DFT results

We ran r2SCAN on NaSr4B3N6 (space group #229) and found that its theoretical density is 3.80 g/cm^3, its ΔE vs. competing phases is -60 meV per atom and its atomisation energy per atom is 5.22 eV/atom. Experiment gives NaSr4B3N6 (Im-3m) a density of 3.754 g/cm³ (cubic, calculated from X-ray cell). When HfMn2Al5 (space group #139) is calculated with r2SCAN, the theoretical density is 5.79 g/cm^3, the ΔE vs. competing phases is -7 meV per atom, the atomisation energy per atom is 4.24 eV/atom and the N(EF) is 0.33 per eV per atom. We ran HSE06 on CaB2C6 (space group #191) and found that its theoretical density is 2.15 g/cm^3 and its ΔE vs. competing phases is 42 meV per atom. When CdHf6N4 (space group #63) is calculated with r2SCAN, the theoretical density is 13.21 g/cm^3, the ΔE vs. competing phases is 109 meV per atom, the atomisation energy per atom is 6.66 eV/atom and the N(EF) is 0.31 per eV per atom. We ran revTPSS on Ta2WRe (space group #225) and found that its theoretical density is 18.78 g/cm^3 and its N(EF) is 0.45 per eV per atom. When Ca2Pd2Ga (space group #15) is calculated with r2SCAN, the theoretical density is 5.65 g/cm^3, the ΔE vs. competing phases is -36 meV per atom, the atomisation energy per atom is 3.84 eV/atom and the N(EF) is 0.23 per eV per atom. When ZnSc2O4 spinel is calculated with r2SCAN+rVV10, the theoretical density is 4.42 g/cm^3, the ΔE vs. competing phases is 41 meV per atom and the atomisation energy per atom is 6.30 eV/atom. We ran r2SCAN on Ti8Si (space group #12) and found that its theoretical density is 4.54 g/cm^3, its ΔE vs. competing phases is 92 meV per atom, its atomisation energy per atom is 4.83 eV/atom and its N(EF) is 0.82 per eV per atom. When Y15TiO16(O2)8 (space group #8) is calculated with r2SCAN, the theoretical density is 5.16 g/cm^3, the ΔE vs. competing phases is 80 meV per atom and the atomisation energy per atom is 6.45 eV/atom. When Sr2Ga7Ge (space group P4mm) is calculated with r2SCAN+rVV10, the theoretical density is 5.85 g/cm^3, the ΔE vs. competing phases is 20 meV per atom, the atomisation energy per atom is 3.38 eV/atom and the N(EF) is 0.23 per eV per atom. When BiSb3 (space group #166) is calculated with r2SCAN+rVV10, the theoretical density is 7.47 g/cm^3, the ΔE vs. competing phases is 15 meV per atom, the atomisation energy per atom is 2.73 eV/atom and the N(EF) is 0.07 per eV per atom. When ThPt2Si2 (space group #129) is calculated with r2SCAN, the theoretical density is 12.56 g/cm^3, the ΔE vs. competing phases is -110 meV per atom, the atomisation energy per atom is 6.52 eV/atom and the N(EF) is 0.29 per eV per atom.